DFT results

1. bare (110)-oriented tungsten surface, surface W atom (bonded to H and 10 W, and to P of the adsorbate; level with the adsorbate-free surface's top heavy atom; one of 2 alike) beside reacted PH3 (split into HP (on W) and 2 × H (on W)), coverage 0.88 per nm²: r2SCAN ΔSCF on r2SCAN+rVV10 geometries (remark: its lab check passed, but had no case like this; other products may be lower) core-level W 4f7/2 binding energy (from the Fermi level, calibrated to one measured line) 31.23 eV, core-level W 4f7/2 binding-energy shift (relative to the substrate's own line) -0.16 eV, initial-state part of the W 4f7/2 shift (relative to the substrate's own line) -0.03 eV, final-state (screening) part of the W 4f7/2 shift (relative to the substrate's own line) -0.13 eV